CrMoCN (P3m1, trigonal) was studied in BEEF-vdW (remark: doubtful: it includes the strain energy of another functional's geometry), where its formation energy from the elements equals -0.19 eV atom⁻¹.

A neutral Fe vacancy (12-fold site) in A15 Fe (32-atom simulation cell) was studied in r2SCAN, where its electronic DOS in a window of about ±0.4 eV centered on the Fermi energy equals 0.640 states/eV per atom, its spin polarization P close to the Fermi level equals -61.53 %, its total spin magnetic moment of the cell equals 85.06 μ_B and its maximum spin magnetic moment on a single atom equals 2.897 μ_B.